Calculated properties

free-standing 6-cation-layer (100) slab of body-centred tetragonal P42/mnm GaN, 2×1 slab supercell, top and bottom each binding 4 H2O per 35 Å² cell, (hkl) in the 5.5 × 5.5 × 3.2 Å setting | LDA on r²SCAN+rVV10 geometries (remark: not checked against measurements) | ΔE vs. bulk WZ (P63mc) + free H2O at 0 K -201.5 meV per cation | energy of the parent crystal relative to bulk wurtzite (P63mc) 124.9 meV per cation